DFT results

Within HSE06 hybrid DFT, hexagonal calcium selenide (CaSe) (P6_3/mmc) is found to have an E_form of -2.08 eV per atom. In the lab, CaSe (B1, Fm-3m) shows a formation enthalpy of -368.2 kJ/mol (298.15 K). Within r²SCAN+rVV10, monoclinic ScSeS (C2/m) is found to have an E_form of -1.66 eV per atom. Within r2SCAN meta-GGA, tetragonal Al5CuW2 (P-4m2) is found to have an E_form of -0.20 eV per atom. Within HSE06 hybrid DFT, monoclinic Cu3NaSe2 (C2/m) is found to have an E_form of -0.52 eV per atom. triclinic W4Ta3La7O30 (P-1) was studied in HSE06 hybrid DFT, where its E_form equals -3.05 eV per atom. Ga4SiSb2Se (I-42m) was studied in r²SCAN+rVV10, where its E_form equals -0.22 eV per atom. Within r2SCAN meta-GGA, niobium gallium carbide MAX phase (P6_3/mmc) is found to have an E_form of -0.60 eV per atom. hexagonal titanium monoxide (TiO) (P-62m) was studied in r2SCAN meta-GGA, where its E_form equals -2.82 eV per atom. As measured, TiO (cubic, Fm-3m) has a formation enthalpy of -519.7 kJ/mol (298 K).